First-principles data

* β-Si₃N₄, K(Si), q = -3, K relaxed off-site to a vacancy–interstitial-like geometry, no electron–phonon scattering, isotropic average: HSE06 (partly with r²SCAN force constants) + T-matrix and Boltzmann transport (remark: the same calculation in r2SCAN missed its lab check on dopants that give free carriers; the defect's scattering is probably a little low; rough, as it's largely extrapolated to long waves; this method makes the pure crystal's conductivity far too high; rough, as a distortion around the defect is nearly unstable) lattice thermal conductivity at 300 K (1e21 defects/cm³) 28.1 W/(m K)
* TaC (Fm-3m), free-standing 2.23 nm thick (100) film, 10 atomic layers, 300 K, current along [011], by projection on atomic spheres: r²SCAN share of the ballistic conductance (layer 1 from the top, Ta/C) 9.7 %, share of the ballistic conductance (layer 2 from the top, Ta/C) 11.3 %, share of the ballistic conductance (layer 3 from the top, Ta/C) 9.8 %, share of the ballistic conductance (layer 4 from the top, Ta/C) 9.3 %, share of the ballistic conductance (layer 5 from the top, Ta/C) 9.9 %
* gaseous MnCp(CO)(SMe2), name: carbonyl(cyclopentadienyl)(dimethyl sulfide)manganese: ωB97X-D3(BJ) Hirshfeld spin population on the carbonyl ligand -0.13, Hirshfeld spin population on the dimethyl sulfide ligand 0.04
* Mo (Im3̄m, cubic), W on one Mo site paired with F displaced from the center of a second, vacant Mo site, supercell of 108 sites, pair distance 4.58 Å, ideal sites 4.46 Å apart, 1 shared host neighbour, F with 5 neighbouring Mo: RPBE on rescaled r²SCAN geometries (remark: the same calculation in r2SCAN missed its lab check on indium's pairs in Cu and Ag; may include binding to the vacancy beside F) binding energy (positive if they attract) 0.007 eV
* monoclinic HfO2 (P21/c), Ba on Hf's site next to N on O's site, in its lowest form at each charge: HSE06 (remark: the supercell may bias an open shell's anisotropy; not checked against measurements) change in formation energy at a hydrostatic volume change of -1.5% (charge +2, Fermi level at the valence band top) 286 meV, change in formation energy at a hydrostatic volume change of +1.5% (charge +2, Fermi level at the valence band top) -308 meV, change in formation energy at -2% biaxial strain in the (001) plane (charge +2, Fermi level at the valence band top) 487 meV, change in formation energy at +2% biaxial strain in the (001) plane (charge +2, Fermi level at the valence band top) -685 meV, change in formation energy at -1% strain under uniaxial stress along [100] (charge +2, Fermi level at the valence band top) 56 meV, change in formation energy at +1% strain under uniaxial stress along [100] (charge +2, Fermi level at the valence band top) -73 meV
* reaction Ir(EtCp)(cod)* → Ir(cyclo[C(CHCH3)CHCHCHCH])(cod)* + H* on Ir(111) precovered with 3.7 CO per nm², 1.61 nm² cell, cod: 1,5-cyclooctadiene: harmonic transition-state theory on r²SCAN+rVV10//rev-vdW-DF2 (remark: the same calculation in rev-vdW-DF2 missed its lab check on clean surfaces' barriers; may be too fast, as any rise to the separated fragments isn't counted) log10 of the forward rate constant in s⁻¹ (200 °C) 7.4, log10 of the forward rate constant in s⁻¹ (300 °C) 8.4, log10 of the forward rate constant in s⁻¹ (400 °C) 9.1
* amorphous InGaZnO4 with 6.9 OH per nm², band of the bend of OH bonded to two Zn (mixed with the bend of OH bonded to Ga and In; the lower in wavenumber of 2 such; one mode per cell) at the reacting site after the step O-H* + O-WF5* → (O)2WF4* + HF (earlier: WF6 binds at O-H and loses F as HF), 1.2 nm² cell: r²SCAN+rVV10 (remark: such values missed their lab check in r2SCAN+rVV10; one small patch, and a learned potential made the glass; the product may have lower forms) harmonic wavenumber 706 cm-1, harmonic wavenumber with D in place of H 502 cm-1
* hexagonal La2O3 (P-3m1), interstitial Al: r²SCAN distance from the Al atom to its nearest neighbour, O (charge 0) 1.82 Å, distance from the Al atom to its nearest neighbour, O (charge -1) 1.80 Å
* borosilicate glass (BSG) with 4 B atoms per 15 Si atoms (Si₃₀B₈O₇₂ cell), reaction Si-O + HCl → Si-Cl + H-O of one molecule with one Si-O bond, transition state for attack on a representative 1.62 Å Si–O bond, attacked Si coordinated by 4 O, leaving O by 2 Si at 130° to that bond: r²SCAN+rVV10 (remark: the glass is a bond-switching model; the highest of 2 saddles) Bader charge of the attacked Si 3.18 e, Bader charge of the leaving O -1.46 e, Bader charge of the molecule's Cl -0.75 e, Bader charge of the transferred H 0.66 e
* vacancy-compensated Tm-doped Pca2₁ Hf₀.₅Zr₀.₅O₂, Tm on 6.25% of cation sites and vacancies on 1.56% of O sites, zero stress, single Hf₁₅Zr₁₅Tm₂O₆₃ SQS, single domain, axis 1 ∥ long axis, axis 3 ∥ P (fluorite reference): LDA (remark: not checked against measurements) elastic constant C44 85 GPa, elastic constant C55 86 GPa, elastic constant C66 122 GPa
* 4H-SiC, Si(C)-As(Si), 4H polytype, charge -1, on the C site with 4 Si at 1.88 to 1.90 Å and the Si site with 4 C at 1.88 to 1.89 Å, atom: C with 3 Si at 1.83 to 1.87 Å and 1 As at 2.06 Å, 2.1 Å from the defect: PBEsol ΔSCF on r²SCAN geometries (remark: such values missed their lab check) core-level C 1s binding-energy shift (relative to the same site in the perfect crystal) -0.99 eV, core-level C 1s binding-energy shift (relative to the mean over C's sites in the perfect crystal) -0.97 eV
* zinc-blende AlAs (F-43m), O on As's site next to interstitial H, charge +2, atom: As with 4 Al at 2.40 to 2.53 Å, 2.9 Å from the defect: HSE06 ΔSCF on r²SCAN geometries (remark: such values missed their lab check; one k-point can split like atoms by about 0.3 eV) core-level As 3d binding-energy shift (relative to the perfect crystal) 0.86 eV
* gaseous InCl(NH2), name: amidochloroindium: G0W0@ωB97X-D3(BJ)//ωB97X-D3(BJ) (remark: not checked against measurements) binding energy of occupied level 1 (counted from the highest, with levels of like energy grouped) 8.6 eV, binding energy of occupied level 2 (counted from the highest, with levels of like energy grouped) 9.8 eV, binding energy of occupied level 3 (counted from the highest, with levels of like energy grouped) 10.3 eV, binding energy of occupied level 4 (counted from the highest, with levels of like energy grouped) 11.2 eV, binding energy of occupied level 5 (counted from the highest, with levels of like energy grouped) 11.9 eV, binding energy of occupied level 6 (counted from the highest, with levels of like energy grouped) 12.4 eV
* ZnTe, Si(Zn), neutral, off-site Si, vacancy–interstitial-like, defect concentration 1×10²⁰ cm⁻³: HSE06 (partly with r²SCAN force constants) + T-matrix and Boltzmann transport (remark: the same calculation in r2SCAN missed its lab check) mean phonon-defect scattering rate from the force-constant change alone (0.5 THz) 0.19 ns⁻¹, mean phonon-defect scattering rate from the force-constant change alone (1 THz) 6.6 ns⁻¹, mean phonon-defect scattering rate from the force-constant change alone (1.5 THz) 53 ns⁻¹, mean phonon-defect scattering rate from the force-constant change alone (2 THz) 60 ns⁻¹
* antipolar orthorhombic (Pbca) HfO2 with Lu on 6.25% of the cation sites and compensating vacancies on 1.56% of the O sites, clamped to the polar phase's (111) plane at -2% biaxial strain, in its own lowest orientation, one quasi-random Hf30Lu2O63 cell: LDA (remark: not checked against measurements) energy relative to the polar Pca21 film -15.8 meV per formula unit
* ordered Mg₀.₁₂₅Zn₀.₈₇₅Se (F4̄3m, cubic), Nb(Mg), ordered phase of the alloy: r²SCAN (remark: the spin is unsure) unpaired electrons (charge +3) 0.0, unpaired electrons (charge +2) 1, unpaired electrons (charge +1) 2, unpaired electrons (charge 0) 3, local moment on the Nb atom (charge +2, in its PAW sphere) 0.76 μB, local moment on the Nb atom (charge +1, in its PAW sphere) 1.42 μB